Computed values

compound & space group & case & method & remark & result & observed \\
\hline
silver chloride & R3m & - & DD-RSH-CAM & - & calculated widest gap near the Fermi level 4.412 eV; calculated gap between filled and empty levels 4.412 eV & AgCl (Fm-3m): band gap = 3.25 eV \\
NaLi₃Ru₄O₈ & C2/m & - & r2SCAN & - & mean distance from Li to its 6 nearest neighbours 2.070 Å; mean distance from Na to its 6 nearest neighbours 2.168 Å & - \\
TiTaSi & - & (100) film, about 11 Å thick (on the ordered crystal's own axes) & PBEsol & - & density of states within about 0.2 eV of the Fermi level 0.836 states/eV per atom & - \\
Ba2Ag2SeTeF2 & P4mm & neutral Ag-on-Se antisite, 32-atom cell & AM05 & doubtful & net spin moment of the cell 1 μB & - \\
YRhBi2 & P4/nmm & (100) surface, 11.3 Å film & PBEsol & - & surface energy 0.79 J/m² & - \\
Pt₄Pd₄Zn(110) & I4/mmm & 5.8 Å thick film & LDA & - & density of states within about 0.2 eV of the Fermi level 1.418 states/eV per atom & - \\
SrAlSiH & P3m1 & (11-20) surface, 8.4 Å film & GW (G0W0@r²SCAN) & - & calculated smallest direct gap 1.831 eV & - \\
TiVMoCo & P4mm & - & LDA & doubtful: it includes the strain energy of another functional's geometry & formation energy -0.16 eV per atom & - \\
BaCaIr₂O₈ & C2 & - & optPBE-vdW & - & density of states within about 0.4 eV of the Fermi level 0.599 states/eV per atom; spin polarisation near the Fermi level 42.73 %; largest spin moment on one atom 0.496 μB & - \\
CoFe & Pm-3m & (110) surface, 9.9 Å film & LDA & - & magnetic moment 2.17 μB per atom & - \\
Zr₂TiS₆ & C2/m & - & HSE06+D3 & - & lattice constant a 13.42 Å; lattice constant b 3.576 Å; lattice constant c 8.603 Å; density 3.547 g/cm³; mean distance to the nearest neighbour 2.476 Å; β of the conventional cell 106.5 ° & - \\
MgCd₂ZnSe₄(11-20) & P3m1 & 4.2 Å thick film & r2SCAN & - & electron affinity 3.44 eV & - \\
Y₃AgIn₃Ge₂ & P31m & neutral native Ag interstitial, relative to the pure elements, supercell of 27 atoms & r²SCAN+rVV10 & - & formation energy 2.98 eV & - \\
Ga₃AlN₃P & P3m1 & - & r2SCAN & - & density of states within about 0.4 eV of the Fermi level 0.043 states/eV per atom & - \\
NbVI₆ & P-31m & neutral native I interstitial, relative to the pure elements, supercell of 24 atoms & r²SCAN+D3(BJ)-ATM & - & formation energy 2.46 eV & - \\
MoAl5 & P6322 & Be substituting for Al (site 1 of 3), 1 in 40 & HSE06 & - & density of states within about 0.4 eV of the Fermi level 0.147 states/eV per atom & - \\